At the PBEsol ΔSCF on r²SCAN+rVV10 geometries level, an F atom (bonded to Ta, and to Hf of the surface; F-Ta 2.05 Å, F-surface Hf 2.13 Å) of intact adsorbed TaF5 on hydroxylated monoclinic HfO2(-111), with 2.3 terminal OH and 2.3 bridging OH per nm² (coverage 0.76 per nm²) (remark: not checked against measurements; partly dissociated, with a bond stretched by over 18%; a bond of the surface opens) shows a core-level F 1s binding-energy shift relative to F bonded to Ta in gaseous TaF<sub>5</sub>, a mean over 5 such atoms of -2.34 eV.